First-principles data

r²SCAN gives CuScSnS4 in Imma an electrons per atom (filled shells, Cu 3d) of 9.7, a band centre from the valence band top (filled shells, Cu 3d) of -1.53 eV, an electrons per atom (filled shells, Sc 3d) of 1.6, an electrons per atom (filled shells, Sn 5s) of 1.2, a band centre from the valence band top (filled shells, Sn 5s) of -8.41 eV and an electrons per atom (filled shells, Sn 5p) of 1.9.

r²SCAN predicts that Y3Si5ON9 in Pbcm has an electrons per atom (filled shells, N 2p) of 4.5 and a band centre from the valence band top (filled shells, N 2p) of -3.11 eV.

r²SCAN gives Sn4PdCo in R-3m an electrons per atom (filled shells, Co 3d) of 8.1, a band centre from the Fermi level (filled shells, Co 3d) of -1.50 eV, an electrons per atom (filled shells, Pd 4d) of 9.3, a band centre from the Fermi level (filled shells, Pd 4d) of -3.92 eV, an electrons per atom (filled shells, Sn 5s) of 1.4 and a band centre from the Fermi level (filled shells, Sn 5s) of -7.67 eV.

r²SCAN+U predicts that Cu3Fe4V6O24 in P-1 has an electrons per atom (filled shells, Cu 3d) of 9.1, a band centre from the valence band top (filled shells, Cu 3d) of -3.29 eV, an electrons per atom (filled shells, Fe 3d) of 5.6, a band centre from the valence band top (filled shells, Fe 3d) of -5.74 eV, an electrons per atom (filled shells, V 3d) of 2.9 and a band centre from the valence band top (filled shells, V 3d) of -3.36 eV.